Calculated properties

With r²SCAN on HSE06 geometries, we obtain for Cu on Zn's site in wurtzite ZnO (P63mc) (charge 0, spin 1/2, about Cs symmetry, nucleus: Zn with 4 O at 1.96 to 1.99 Å, 3.17 Å from the atom with the most spin, mean of 2 alike) (remark: its structure isn't quite that of the measured centre; the isotropic part lacks core polarization) a ⁶⁷Zn isotropic hyperfine interaction A_iso of -2.67 MHz and a ⁶⁷Zn anisotropic hyperfine constant b (A∥ = a + 2b) of -0.48 MHz.